| Compound | Symmetry | System | Theory | Remark | Result |
|---|---|---|---|---|---|
| CoSi | P2₁3 | freestanding 0.62 nm (110) film, 12 atomic layers, Si-terminated on both faces and cut 0.58 Å above the next Co/Si layer, ordered O adlayer of 3.7 atoms/nm² on the top face, 300 K, current along [001] | r2SCAN | not checked against measurements; magnetic here, unlike the bulk, perhaps spuriously; functionals differ widely on its moments | ballistic electrical conductance per unit transverse length 0.804 G₀/nm; ballistic conductance normalised to cross-sectional area 0.100 ×10¹⁵ S/m²; ballistic conductance per unit area normalised by its bulk value 1.53; fraction of bulk conductivity at the same constant scattering time 2.57; relative contribution of the majority spin channel to the total ballistic conductance 100 %; ballistic conductance normalised by that of the bare film for the same transport direction 0.456 |
| α-Al2O3 | R-3c | C on O's site next to Zn on Al's site, charge 0, spin 1/2, about C1 symmetry, nucleus: Al with 6 O at 1.83 to 1.98 Å, 2.89 Å from the atom with the most spin | HSE06 | this charge is never the stable one; the isotropic part lacks core polarization | a_iso(²⁷Al) 19.7 MHz; ²⁷Al anisotropic hyperfine constant b (A∥ = a + 2b) 1.68 MHz |
| a-GaZnO (Ga:Zn = 2:1) | - | O atom (neighbours Ga at 1.89 Å (which has 4 O), Ga at 1.91 Å (5 O), Ga at 1.98 Å (5 O), Zn at 2.12 Å (4 O); 3.74 Å from the defect) at an O vacancy (charge +2; the missing O was bonded to 2 Ga and 1 Zn; nearest metals Zn at 2.2 Å, Ga at 2.9 Å, Ga at 3.4 Å, Ga at 3.4 Å and Zn at 3.4 Å) | r²SCAN with half a core hole | such values missed their lab check; a learned potential made the glass; includes a lasting rearrangement of the glass | chemical shift of the O K absorption edge onset vs. the same atom with the defect absent -0.45 eV; O K-edge absorption centroid shift relative to the same atom without the defect 0.53 eV |
| single Mo adatom on the Al(111) surface alloy with 25 at.% Mg in the outermost layer | - | - | PBEsol | not checked against measurements; the adatom is metastable, as it's lower once it enters or rearranges the surface; functionals disagree on its spin; the added element's arrangement is assumed | activation energy for adatom hopping along the easiest direction 0.640 eV; Ea (exchange mechanism, adatom with surface atom) 0.431 eV |